Simulation summary

| Formula | Space group | Case | Functional | Remark | Net magnetic moment [μB/atom] |
|---|---|---|---|---|---|
| CoZn | P-6m2, No. 187 | (0001) plane strained biaxially by +0.75% | WC | - | 0.62 |
| orthorhombic perovskite lanthanum manganese oxide | - | - | DFT (PBEsol) | - | 0.77 |
| Co3Fe | Pm-3m, No. 221 | - | DFT (r2SCAN) | - | 2.03 |
| SmCo2Al3 | P6/mmm, No. 191 | (0001) in-plane biaxial strain of +1.5%, no out-of-plane cell relaxation | DFT (PBEsol) | doubtful: the cells may be in different spin or electronic states, so their differences needn't come from the stated change | 1.01 |
| Ca2Cr2GeO7 | P-421m | - | PBE+U | - | 0.50 |
| NaNdS2 | R-3m | - | DFT (PBE) | - | 0.75 |
| VHfS2Se2 | - | sheet, -1% uniaxial strain along a shortest lattice vector | PW91 | - | 0.18 |
| manganese(II) aluminate | Fd-3m, No. 227 | lattice parameters set to MnV2O4 values | DFT (r2SCAN) | - | 0.71 |
| α-ferrous sulphate | Cmcm, No. 63 | magnetic ordering: ferromagnetic | DFT (PBE) | - | 0.67 |
| pyrophanite (manganese metatitanate) | R-3, No. 148 | (0001) plane strained biaxially by -3% | DFT (r2SCAN) | - | 0.00 |
| RhCoPt2 | C2/m, No. 12 | -1% strain applied along the [001] axis | DFT (PBE) | - | 0.79 |
| Cd3Mn2Te5 | R-3m, No. 166 | magnetic ordering: ferromagnetic | RPBE | - | 0.94 |
| Fe2VF9 | P-3m1, No. 164 | - | DFT (r2SCAN) | - | 0.00 |
| Cu2Ga2HfSnO8 | Imm2, No. 44 | lattice parameters set to Cu2In2HfSnO8 values | DFT (LDA) | - | 0.03 |
| W2Mn3Si | P63/mmc | -1.2% uniaxial strain along [0001] | DFT (PBEsol) | - | 0.63 |
| LaCeH6 | R-3m | -3.6% biaxial strain in the (11-20) plane | DFT (PBEsol) | - | 0.12 |